| Crystal | Case | Theory | Remark | ¹⁷O C_Q [MHz] |
|---|---|---|---|---|
| reduced-density amorphous InGaZnO4 (ρ = 5.53 g cm⁻³) | O atom (bonded to 3 In and 1 Zn; 3.87 Å from the defect) at an O vacancy holding one H (charge +1; as H on metal; the missing O was bonded to 2 In and 1 Ga; nearest metals Ga at 2.0 Å, In at 2.1 Å, In at 2.7 Å, Ga at 3.0 Å and Zn at 3.3 Å) | HSE06 on r2SCAN geometries | such values missed their lab check; a learned potential made the glass | 2.31 |